Calculated properties

1. gaseous SiF3(iPr-amd), name: (N,N'-diisopropylacetamidinato)trifluorosilane: G0W0@ωB97X-D3(BJ)//ωB97X-D3(BJ) binding energy of occupied level 13 (counted from the highest, with levels of like energy grouped) 14.8 eV, binding energy of occupied level 14 (counted from the highest, with levels of like energy grouped) 14.9 eV, binding energy of occupied level 15 (counted from the highest, with levels of like energy grouped) 14.9 eV, binding energy of occupied level 16 (counted from the highest, with levels of like energy grouped) 15.3 eV, binding energy of occupied level 17 (counted from the highest, with levels of like energy grouped) 15.5 eV, binding energy of occupied level 18 (counted from the highest, with levels of like energy grouped) 15.6 eV
2. gaseous SnCl2(OtBu), name: (tert-butoxo)dichlorotin: G0W0@ωB97X-D3(BJ)//ωB97X-D3(BJ) (remark: not checked against measurements) binding energy of occupied level 13 (counted from the highest, with levels of like energy grouped) 13.4 eV, binding energy of occupied level 14 (counted from the highest, with levels of like energy grouped) 13.5 eV, binding energy of occupied level 15 (counted from the highest, with levels of like energy grouped) 13.6 eV, binding energy of occupied level 16 (counted from the highest, with levels of like energy grouped) 14.4 eV, binding energy of occupied level 17 (counted from the highest, with levels of like energy grouped) 15.4 eV, binding energy of occupied level 18 (counted from the highest, with levels of like energy grouped) 15.8 eV
3. gaseous InMeEt, name: ethyl(methyl)indium: G0W0@ωB97X-D3(BJ)//ωB97X-D3(BJ) (remark: not checked against measurements) binding energy of occupied level 13 (counted from the highest, with levels of like energy grouped) 23.4 eV, binding energy of occupied level 14 (counted from the highest, with levels of like energy grouped) 23.8 eV, binding energy of occupied level 15 (counted from the highest, with levels of like energy grouped) 24.1 eV
4. gaseous WF5(NCO), name: pentafluoro(isocyanato)tungsten: G0W0@ωB97X-D3(BJ)//ωB97X-D3(BJ) (remark: not checked against measurements) binding energy of occupied level 13 (counted from the highest, with levels of like energy grouped) 35.4 eV, binding energy of occupied level 14 (counted from the highest, with levels of like energy grouped) 36.9 eV, binding energy of occupied level 15 (counted from the highest, with levels of like energy grouped) 37.7 eV
5. gaseous RuCl(CO)3, name: tricarbonylchlororuthenium: G0W0@ωB97X-D3(BJ)//ωB97X-D3(BJ) (remark: not checked against measurements) binding energy of occupied level 13 (counted from the highest, with levels of like energy grouped) 16.3 eV, binding energy of occupied level 14 (counted from the highest, with levels of like energy grouped) 17.1 eV, binding energy of occupied level 15 (counted from the highest, with levels of like energy grouped) 19.4 eV, binding energy of occupied level 16 (counted from the highest, with levels of like energy grouped) 19.9 eV, binding energy of occupied level 17 (counted from the highest, with levels of like energy grouped) 20.1 eV, binding energy of occupied level 18 (counted from the highest, with levels of like energy grouped) 23.2 eV
6. gaseous Mo(C4H6)(CO), name: (butadiene)(carbonyl)molybdenum: G0W0@ωB97X-D3(BJ)//ωB97X-D3(BJ) (remark: not checked against measurements) binding energy of occupied level 13 (counted from the highest, with levels of like energy grouped) 17.3 eV, binding energy of occupied level 14 (counted from the highest, with levels of like energy grouped) 17.6 eV, binding energy of occupied level 15 (counted from the highest, with levels of like energy grouped) 20.5 eV, binding energy of occupied level 16 (counted from the highest, with levels of like energy grouped) 22.8 eV, binding energy of occupied level 17 (counted from the highest, with levels of like energy grouped) 25.2 eV, binding energy of occupied level 18 (counted from the highest, with levels of like energy grouped) 32.6 eV
7. gaseous Ta(OEt)5, name: pentaethoxotantalum: G0W0@ωB97X-D3(BJ)//ωB97X-D3(BJ) (remark: not checked against measurements) binding energy of occupied level 13 (counted from the highest, with levels of like energy grouped) 15.4 eV, binding energy of occupied level 14 (counted from the highest, with levels of like energy grouped) 15.5 eV, binding energy of occupied level 15 (counted from the highest, with levels of like energy grouped) 15.8 eV, binding energy of occupied level 16 (counted from the highest, with levels of like energy grouped) 16.0 eV, binding energy of occupied level 17 (counted from the highest, with levels of like energy grouped) 16.2 eV, binding energy of occupied level 18 (counted from the highest, with levels of like energy grouped) 16.4 eV
8. gaseous PtCl2(cod), name: dichloro(1,5-cyclooctadiene)platinum: G0W0@ωB97X-D3(BJ)//ωB97X-D3(BJ) (remark: not checked against measurements) binding energy of occupied level 13 (counted from the highest, with levels of like energy grouped) 13.5 eV, binding energy of occupied level 14 (counted from the highest, with levels of like energy grouped) 14.0 eV, binding energy of occupied level 15 (counted from the highest, with levels of like energy grouped) 15.3 eV, binding energy of occupied level 16 (counted from the highest, with levels of like energy grouped) 15.7 eV, binding energy of occupied level 17 (counted from the highest, with levels of like energy grouped) 16.6 eV, binding energy of occupied level 18 (counted from the highest, with levels of like energy grouped) 17.7 eV
9. gaseous SiF3(NEtMe), name: (ethylmethylamino)trifluorosilane: G0W0@ωB97X-D3(BJ)//ωB97X-D3(BJ) binding energy of occupied level 13 (counted from the highest, with levels of like energy grouped) 18.0 eV, binding energy of occupied level 14 (counted from the highest, with levels of like energy grouped) 19.6 eV
10. gaseous Mo(NtBu)2(NH2), name: amidobis(tert-butylimido)molybdenum: G0W0@ωB97X-D3(BJ)//ωB97X-D3(BJ) (remark: not checked against measurements) binding energy of occupied level 13 (counted from the highest, with levels of like energy grouped) 13.7 eV, binding energy of occupied level 14 (counted from the highest, with levels of like energy grouped) 13.8 eV, binding energy of occupied level 15 (counted from the highest, with levels of like energy grouped) 15.0 eV, binding energy of occupied level 16 (counted from the highest, with levels of like energy grouped) 15.3 eV, binding energy of occupied level 17 (counted from the highest, with levels of like energy grouped) 16.2 eV, binding energy of occupied level 18 (counted from the highest, with levels of like energy grouped) 17.5 eV
11. gaseous Ti(NEtMe), name: (ethylmethylamido)titanium: G0W0@ωB97X-D3(BJ)//ωB97X-D3(BJ) (remark: not checked against measurements; a ground state's spin is unsure) binding energy of occupied level 13 (counted from the highest, with levels of like energy grouped) 19.0 eV, binding energy of occupied level 14 (counted from the highest, with levels of like energy grouped) 21.1 eV, binding energy of occupied level 15 (counted from the highest, with levels of like energy grouped) 23.8 eV, binding energy of occupied level 16 (counted from the highest, with levels of like energy grouped) 26.8 eV
12. gaseous IrH2Cl2, name: dichlorodihydridoiridium: G0W0@ωB97X-D3(BJ)//ωB97X-D3(BJ) (remark: not checked against measurements) binding energy of occupied level 13 (counted from the highest, with levels of like energy grouped) 14.3 eV, binding energy of occupied level 14 (counted from the highest, with levels of like energy grouped) 14.9 eV, binding energy of occupied level 15 (counted from the highest, with levels of like energy grouped) 14.9 eV, binding energy of occupied level 16 (counted from the highest, with levels of like energy grouped) 24.7 eV, binding energy of occupied level 17 (counted from the highest, with levels of like energy grouped) 25.2 eV
13. gaseous Bi(OMe)2, name: dimethoxobismuth: G0W0@ωB97X-D3(BJ)//ωB97X-D3(BJ) (remark: not checked against measurements) binding energy of occupied level 13 (counted from the highest, with levels of like energy grouped) 18.3 eV, binding energy of occupied level 14 (counted from the highest, with levels of like energy grouped) 18.9 eV, binding energy of occupied level 15 (counted from the highest, with levels of like energy grouped) 21.7 eV, binding energy of occupied level 16 (counted from the highest, with levels of like energy grouped) 22.0 eV, binding energy of occupied level 17 (counted from the highest, with levels of like energy grouped) 29.8 eV
14. gaseous NbF2Cl, name: chlorodifluoroniobium: G0W0@ωB97X-D3(BJ)//ωB97X-D3(BJ) (remark: not checked against measurements) binding energy of occupied level 13 (counted from the highest, with levels of like energy grouped) 36.5 eV
15. gaseous Ge(OEt), name: ethoxogermanium: G0W0@ωB97X-D3(BJ)//ωB97X-D3(BJ) (remark: not checked against measurements) binding energy of occupied level 13 (counted from the highest, with levels of like energy grouped) 24.1 eV, binding energy of occupied level 14 (counted from the highest, with levels of like energy grouped) 30.6 eV
16. gaseous SiF2(OMe), name: difluoro(methoxo)silicon: G0W0@ωB97X-D3(BJ)//ωB97X-D3(BJ) (remark: not checked against measurements) binding energy of occupied level 13 (counted from the highest, with levels of like energy grouped) 17.8 eV, binding energy of occupied level 14 (counted from the highest, with levels of like energy grouped) 19.5 eV, binding energy of occupied level 15 (counted from the highest, with levels of like energy grouped) 23.5 eV, binding energy of occupied level 16 (counted from the highest, with levels of like energy grouped) 32.1 eV, binding energy of occupied level 17 (counted from the highest, with levels of like energy grouped) 37.5 eV
17. gaseous Pt(CO)2(SMe2), name: dicarbonyl(dimethyl sulfide)platinum: G0W0@ωB97X-D3(BJ)//ωB97X-D3(BJ) (remark: not checked against measurements) binding energy of occupied level 13 (counted from the highest, with levels of like energy grouped) 16.0 eV, binding energy of occupied level 14 (counted from the highest, with levels of like energy grouped) 16.0 eV, binding energy of occupied level 15 (counted from the highest, with levels of like energy grouped) 16.3 eV, binding energy of occupied level 16 (counted from the highest, with levels of like energy grouped) 18.4 eV, binding energy of occupied level 17 (counted from the highest, with levels of like energy grouped) 18.7 eV, binding energy of occupied level 18 (counted from the highest, with levels of like energy grouped) 20.5 eV
18. gaseous MoH2Cl2, name: dichlorodihydridomolybdenum: G0W0@ωB97X-D3(BJ)//ωB97X-D3(BJ) (remark: not checked against measurements) binding energy of occupied level 13 (counted from the highest, with levels of like energy grouped) 13.7 eV, binding energy of occupied level 14 (counted from the highest, with levels of like energy grouped) 14.0 eV, binding energy of occupied level 15 (counted from the highest, with levels of like energy grouped) 25.0 eV
19. gaseous CHFCl, name: chlorofluoromethyl radical: G0W0@ωB97X-D3(BJ)//ωB97X-D3(BJ) (remark: not checked against measurements) binding energy of occupied level 13 (counted from the highest, with levels of like energy grouped) 39.0 eV
20. gaseous AlMe(NHMe), name: methyl(methylamido)aluminium: G0W0@ωB97X-D3(BJ)//ωB97X-D3(BJ) (remark: not checked against measurements) binding energy of occupied level 13 (counted from the highest, with levels of like energy grouped) 26.7 eV
21. gaseous Hf(NEtMe)2, name: bis(ethylmethylamido)hafnium: G0W0@ωB97X-D3(BJ)//ωB97X-D3(BJ) (remark: not checked against measurements) binding energy of occupied level 13 (counted from the highest, with levels of like energy grouped) 15.9 eV, binding energy of occupied level 14 (counted from the highest, with levels of like energy grouped) 16.2 eV, binding energy of occupied level 15 (counted from the highest, with levels of like energy grouped) 19.2 eV, binding energy of occupied level 16 (counted from the highest, with levels of like energy grouped) 21.6 eV, binding energy of occupied level 17 (counted from the highest, with levels of like energy grouped) 23.8 eV, binding energy of occupied level 18 (counted from the highest, with levels of like energy grouped) 27.0 eV
22. gaseous MnO3, name: manganese trioxide: G0W0@ωB97X-D3(BJ)//ωB97X-D3(BJ) (remark: not checked against measurements) binding energy of occupied level 13 (counted from the highest, with levels of like energy grouped) 30.5 eV
23. gaseous MoCp2(OMe)2, name: bis(cyclopentadienyl)dimethoxomolybdenum: G0W0@ωB97X-D3(BJ)//ωB97X-D3(BJ) (remark: not checked against measurements) binding energy of occupied level 13 (counted from the highest, with levels of like energy grouped) 13.8 eV, binding energy of occupied level 14 (counted from the highest, with levels of like energy grouped) 14.2 eV, binding energy of occupied level 15 (counted from the highest, with levels of like energy grouped) 14.5 eV, binding energy of occupied level 16 (counted from the highest, with levels of like energy grouped) 17.8 eV, binding energy of occupied level 17 (counted from the highest, with levels of like energy grouped) 18.1 eV, binding energy of occupied level 18 (counted from the highest, with levels of like energy grouped) 18.6 eV
24. gaseous Ni(PF3)2, name: bis(trifluorophosphine)nickel: G0W0@ωB97X-D3(BJ)//ωB97X-D3(BJ) (remark: not checked against measurements) binding energy of occupied level 13 (counted from the highest, with levels of like energy grouped) 38.2 eV, binding energy of occupied level 14 (counted from the highest, with levels of like energy grouped) 39.7 eV
25. gaseous Ta(NtBu)(OH), name: (tert-butylimido)(hydroxo)tantalum: G0W0@ωB97X-D3(BJ)//ωB97X-D3(BJ) (remark: not checked against measurements; spin-contaminated) binding energy of occupied level 13 (counted from the highest, with levels of like energy grouped) 22.3 eV, binding energy of occupied level 14 (counted from the highest, with levels of like energy grouped) 22.7 eV, binding energy of occupied level 15 (counted from the highest, with levels of like energy grouped) 26.5 eV, binding energy of occupied level 16 (counted from the highest, with levels of like energy grouped) 30.7 eV
26. gaseous GeCl3(NEtMe), name: trichloro(ethylmethylamino)germane: G0W0@ωB97X-D3(BJ)//ωB97X-D3(BJ) binding energy of occupied level 13 (counted from the highest, with levels of like energy grouped) 15.6 eV, binding energy of occupied level 14 (counted from the highest, with levels of like energy grouped) 16.3 eV, binding energy of occupied level 15 (counted from the highest, with levels of like energy grouped) 16.4 eV, binding energy of occupied level 16 (counted from the highest, with levels of like energy grouped) 18.1 eV
27. gaseous RhF2Cl, name: chlorodifluororhodium: G0W0@ωB97X-D3(BJ)//ωB97X-D3(BJ) (remark: not checked against measurements) binding energy of occupied level 13 (counted from the highest, with levels of like energy grouped) 14.8 eV, binding energy of occupied level 14 (counted from the highest, with levels of like energy grouped) 15.3 eV, binding energy of occupied level 15 (counted from the highest, with levels of like energy grouped) 15.6 eV, binding energy of occupied level 16 (counted from the highest, with levels of like energy grouped) 15.6 eV, binding energy of occupied level 17 (counted from the highest, with levels of like energy grouped) 16.0 eV, binding energy of occupied level 18 (counted from the highest, with levels of like energy grouped) 16.9 eV
28. gaseous Ni(OMe), name: methoxonickel: G0W0@ωB97X-D3(BJ)//ωB97X-D3(BJ) (remark: not checked against measurements) binding energy of occupied level 13 (counted from the highest, with levels of like energy grouped) 14.0 eV, binding energy of occupied level 14 (counted from the highest, with levels of like energy grouped) 14.5 eV, binding energy of occupied level 15 (counted from the highest, with levels of like energy grouped) 14.6 eV, binding energy of occupied level 16 (counted from the highest, with levels of like energy grouped) 14.7 eV, binding energy of occupied level 17 (counted from the highest, with levels of like energy grouped) 14.8 eV, binding energy of occupied level 18 (counted from the highest, with levels of like energy grouped) 21.1 eV
29. gaseous PH2(OSiMe3), name: (trimethylsiloxy)phosphine: G0W0@ωB97X-D3(BJ)//ωB97X-D3(BJ) binding energy of occupied level 13 (counted from the highest, with levels of like energy grouped) 17.1 eV
30. gaseous MnCp(CO)(N2), name: carbonyl(cyclopentadienyl)(dinitrogen)manganese: G0W0@ωB97X-D3(BJ)//ωB97X-D3(BJ) (remark: not checked against measurements; a ground state's spin is unsure) binding energy of occupied level 13 (counted from the highest, with levels of like energy grouped) 14.6 eV, binding energy of occupied level 14 (counted from the highest, with levels of like energy grouped) 14.7 eV, binding energy of occupied level 15 (counted from the highest, with levels of like energy grouped) 14.8 eV, binding energy of occupied level 16 (counted from the highest, with levels of like energy grouped) 16.0 eV, binding energy of occupied level 17 (counted from the highest, with levels of like energy grouped) 16.5 eV, binding energy of occupied level 18 (counted from the highest, with levels of like energy grouped) 17.7 eV
31. gaseous Bi(OtBu), name: (tert-butoxo)bismuth: G0W0@ωB97X-D3(BJ)//ωB97X-D3(BJ) (remark: not checked against measurements) binding energy of occupied level 13 (counted from the highest, with levels of like energy grouped) 17.5 eV, binding energy of occupied level 14 (counted from the highest, with levels of like energy grouped) 18.5 eV, binding energy of occupied level 15 (counted from the highest, with levels of like energy grouped) 19.2 eV, binding energy of occupied level 16 (counted from the highest, with levels of like energy grouped) 22.3 eV, binding energy of occupied level 17 (counted from the highest, with levels of like energy grouped) 24.6 eV, binding energy of occupied level 18 (counted from the highest, with levels of like energy grouped) 29.6 eV
32. gaseous Hf(CH2Ph)Cl3, name: (benzyl)trichlorohafnium: G0W0@ωB97X-D3(BJ)//ωB97X-D3(BJ) (remark: not checked against measurements) binding energy of occupied level 13 (counted from the highest, with levels of like energy grouped) 14.6 eV, binding energy of occupied level 14 (counted from the highest, with levels of like energy grouped) 15.1 eV, binding energy of occupied level 15 (counted from the highest, with levels of like energy grouped) 16.2 eV, binding energy of occupied level 16 (counted from the highest, with levels of like energy grouped) 17.6 eV, binding energy of occupied level 17 (counted from the highest, with levels of like energy grouped) 19.5 eV, binding energy of occupied level 18 (counted from the highest, with levels of like energy grouped) 20.4 eV